Simulation summary

ordered CdSe0.8Te0.2 (#160) by Stillinger-Weber (force field) -> lowest Γ-point phonon frequency excluding acoustic modes (imaginary reported as negative) 36.93 1/cm
CuS (C2/m) by PBEsol -> formation enthalpy -0.16 eV per atom; vs measured: CuS (P63/mmc): formation enthalpy -54 kJ/mol (298 K)
75R-carborundum by PBEsol -> formation enthalpy -0.27 eV per atom; vs measured: SiC (3C, F-43m): formation enthalpy -66.9 kJ/mol (300 K)
Bi1 Co1 Rh2 (#139), moments aligned in the same direction by LDA -> net spin moment 0.50 Bohr magnetons per atom
α-As2Te3 (C2/m), -2.4% biaxial strain in the (100) plane by PET-OMat-S+D3(BJ) (machine-learned potential) -> E_strain 6.670 meV/atom, mean in-plane stress (negative in compression) -1.657 GPa
Pt2 Ta3 (#139) by r2SCAN -> volume 17.0 Å³/atom
magnesium germanium nitride (#8) by PBEsol+D3 (remark: doubtful) -> direction-averaged hole mass mh (harmonic mean) 1.349 m0
Al1 Mn2 Pb1 (#123) by HSE06 (remark: doubtful: the cells may differ in a second way, such as a distortion that only some of them made, so their differences needn't come from the stated change) -> net spin moment 1.95 Bohr magnetons per atom
La6GeTe3S2 (C2/m) by HSE12s+SOC -> density of states within about 0.4 eV of the Fermi energy 0.380 states/eV per atom
Mo3 S2 Se2 Te2 (#8), pressure: 1.5 GPa by r²SCAN+rVV10 -> cell length a 13.08 Å, b 3.324 Å, unit-cell edge length c 10.05 Å, ρ_calc 6.847 g/cm³, mean distance to the closest neighbouring atom 2.499 Å, minimum first-shell distance around S 2.406 Å
C12 Cl8 N4 O2 (#12) by rVV10 -> calculated direct gap Eg,dir 0.961 eV
ordered In0.5Sc0.5N (#156) by r2SCAN -> direction-averaged hole mass mh (harmonic mean) 0.977 m0, energy relative to the P-3m1 ordering with 50% unlike pairs 13.55 meV/atom
Bi1 Cl6 Li2 Tl1 (#148), pressure: 2 GPa by r2SCAN -> direction-averaged hole mass mh (harmonic mean) 0.666 m0
Co3 Fe1 Mn1 Ni3 (#99) by PBEsol -> formation enthalpy -0.01 eV per atom
TiMo5Ge2 (P-4m2) by SevenNet-0 (machine-learned potential) (remark: without LO-TO splitting) -> ω_max(Γ) 330 1/cm
Ag3CuSe2 (R32) by HSE03 -> calculated direct gap Eg,dir 0.606 eV
K1 O2 Yb1 (#166) by PBEsol (remark: 4f levels left out) -> calculated direct gap Eg,dir 4.128 eV
Al2 Hf6 Pt1 (#189) by rSCAN -> reflectance R at λ = 589 nm 49.44 %, refractive index at a wavelength of 589 nm 3.814, extinction coefficient k at 589 nm 2.645, refractive index at a wavelength of 193 nm 1.617, extinction coefficient k at 193 nm 1.958
VRuCrPt (Pmmm) by r2SCAN -> ρ_calc 12.44 g/cm³, mean distance to the closest neighbouring atom 2.643 Å, cell length a 3.666 Å, b 3.808 Å, unit-cell edge length c 3.815 Å, average nearest-neighbor distance at the 12-coordinate Cr site 2.661 Å
thiourea (CH4N2S) phase VI (Pnma), at 1.5 GPa by LDA -> calculated direct gap Eg,dir 3.071 eV
Ag8 In5 Ni1 (#38) by PBEsol+DMFT -> max. long-lived d moment (PM state) 0.187 μB, largest equal-time local magnetic moment of any d shell 0.986 μB, quasiparticle mass enhancement 1.231
Cu1 Hg2 In1 S4 (#8), -1.2% biaxial strain parallel to (100) by vdW-DF-C09 -> E_strain 1.892 meV/atom, mean in-plane stress (negative in compression) -1.151 GPa
Ag1 Y4 Zn1 (#123) by AM05 (remark: doubtful: it includes the strain energy of another functional's geometry) -> formation enthalpy -0.19 eV per atom
CaIrSn2 (Cmcm) by LDA -> density of states within about 0.2 eV of the Fermi energy 0.395 states/eV per atom